Simulation summary

At the DFT (r2SCAN) level, AuGeP<sub>2</sub> (I-42d) shows an average partial charge on gold by Bader partitioning of -0.16 e, an average partial charge on germanium by Bader partitioning of 0.70 e and an average partial charge on phosphorus by Bader partitioning of -0.27 e.

According to DFT (r2SCAN), ScZr<sub>2</sub>Ga (P4/mmm) has an average partial charge on scandium by Bader partitioning of 1.16 e, an average partial charge on zirconium by Bader partitioning of 0.29 e and an average partial charge on gallium by Bader partitioning of -1.74 e.

At the DFT (r2SCAN) level, cubic NbWMn4 (F-43m, cubic) shows an average partial charge on niobium by Bader partitioning of 0.87 e, an average partial charge on tungsten by Bader partitioning of -0.35 e and an average partial charge on manganese by Bader partitioning of -0.13 e.

According to DFT (r2SCAN), Mg3In12Sn (P4/mmm) has an average partial charge on magnesium by Bader partitioning of 1.43 e, an average partial charge on indium by Bader partitioning of -0.35 e and an average partial charge on tin by Bader partitioning of -0.10 e.

According to DFT (r2SCAN), LaNi<sub>2</sub>Al<sub>5</sub> (Immm) has an average partial charge on lanthanum by Bader partitioning of 1.44 e, an average partial charge on nickel by Bader partitioning of -3.60 e and an average partial charge on aluminum by Bader partitioning of 1.15 e.

According to DFT (r2SCAN), Ni<sub>5</sub>Pt<sub>4</sub>Cu<sub>4</sub> (I4/m) has an average partial charge on nickel by Bader partitioning of 0.27 e, an average partial charge on platinum by Bader partitioning of -0.57 e and an average partial charge on copper by Bader partitioning of 0.22 e.

At the r²SCAN+rVV10 level, KTaH<sub>2</sub>Cl<sub>8</sub> (P-1) shows an average partial charge on potassium by Bader partitioning of 0.89 e, an average partial charge on tantalum by Bader partitioning of 2.63 e, an average partial charge on hydrogen by Bader partitioning of 0.37 e and an average partial charge on chlorine by Bader partitioning of -0.53 e.

According to DFT (r2SCAN), Sc<sub>3</sub>Pd<sub>2</sub>Au<sub>3</sub> (P-62m) has an average partial charge on scandium by Bader partitioning of 1.67 e, an average partial charge on palladium by Bader partitioning of -1.16 e and an average partial charge on gold by Bader partitioning of -0.90 e.

At the DFT (r2SCAN) level, WPt<sub>12</sub>Cu<sub>3</sub> (P4/mmm) shows an average partial charge on tungsten by Bader partitioning of 1.46 e, an average partial charge on platinum by Bader partitioning of -0.24 e and an average partial charge on copper by Bader partitioning of 0.48 e.

At the DFT (r2SCAN) level, GaAlP<sub>2</sub> (I-42d) shows an average partial charge on gallium by Bader partitioning of 0.92 e, an average partial charge on aluminum by Bader partitioning of 2.19 e and an average partial charge on phosphorus by Bader partitioning of -1.55 e.

According to r²SCAN+rVV10, USb<sub>2</sub> (P4/nmm) has an average partial charge on uranium by Bader partitioning of 1.47 e and an average partial charge on antimony by Bader partitioning of -0.73 e.

According to DFT (r2SCAN), KCoVS3 (P21/m) has an average partial charge on potassium by Bader partitioning of 0.83 e, an average partial charge on cobalt by Bader partitioning of 0.64 e, an average partial charge on vanadium by Bader partitioning of 1.56 e and an average partial charge on sulfur by Bader partitioning of -1.01 e.

At the DFT (r2SCAN) level, Sc<sub>7</sub>PS<sub>5</sub> (Cmcm) shows an average partial charge on scandium by Bader partitioning of 1.50 e, an average partial charge on phosphorus by Bader partitioning of -2.25 e and an average partial charge on sulfur by Bader partitioning of -1.65 e.

At the DFT (r2SCAN) level, Ni<sub>2</sub>Pt (C2/m) shows an average partial charge on nickel by Bader partitioning of 0.27 e and an average partial charge on platinum by Bader partitioning of -0.53 e.

At the r²SCAN+rVV10 level, C<sub>10</sub>H<sub>9</sub>BrN<sub>4</sub>OS (P-1) shows an average partial charge on carbon by Bader partitioning of 0.29 e, an average partial charge on hydrogen by Bader partitioning of 0.20 e, an average partial charge on oxygen by Bader partitioning of -1.20 e, an average partial charge on nitrogen by Bader partitioning of -0.85 e, an average partial charge on sulfur by Bader partitioning of -0.01 e and an average partial charge on bromine by Bader partitioning of -0.08 e.

At the DFT (r2SCAN) level, WCoNi4 (C2/m) shows an average partial charge on tungsten by Bader partitioning of 0.74 e, an average partial charge on cobalt by Bader partitioning of 0.12 e and an average partial charge on nickel by Bader partitioning of -0.21 e.